Q: What does r2SCAN+rVV10 give for C18H10F8N2O2 [C2/c]?
A: The quadrupole coupling size (N) is 4.00 MHz and the highest NQR line (N) is 3.03 MHz.

Q: What does r2SCAN+rVV10 give for barberiite (NH4BF4)?
A: The quadrupole coupling size (B) is 0.024 MHz and the highest NQR line (B) is 0.012 MHz.